When Sr4Bi3 (I-43d) is calculated with PBE+D4 (remark: doubtful), the density of states within about 0.4 eV of the Fermi energy is 0.549 states/eV per atom.
We ran r²SCAN on Ru3NiSi8 (Cmmm) and found that its density of states within about 0.4 eV of the Fermi energy is 0.418 states/eV per atom.
When TbTe (I4/mmm, tetragonal) is calculated with GGA-PBE (remark: not the ground state; doubtful: the run may have ended in a false, metastable or unconverged electronic or spin state), the density of states within about 0.4 eV of the Fermi energy is 3.084 states/eV per atom and the maximum local spin moment is 5.490 μ_B.
When Ta2NbC3 (P-62c) is calculated with GGA-PBEsol, the density of states within about 0.4 eV of the Fermi energy is 0.564 states/eV per atom.
When InAlBN3 (P-3m1) (on the lattice of GaAlBN3) is calculated with rVV10, the density of states within about 0.4 eV of the Fermi energy is 0.135 states/eV per atom.
When Co₃RuSi₈ (Cmmm, orthorhombic) is calculated with WC, the density of states within about 0.4 eV of the Fermi energy is 0.382 states/eV per atom.
We ran GGA-PBE on GaHfLi (P6̄m2, hexagonal) and found that its density of states within about 0.4 eV of the Fermi energy is 0.586 states/eV per atom.
We ran r²SCAN on CdCu₂O₄Sn (P312, trigonal) (+2% (101̄0) biaxial strain) and found that its density of states within about 0.4 eV of the Fermi energy is 0.150 states/eV per atom.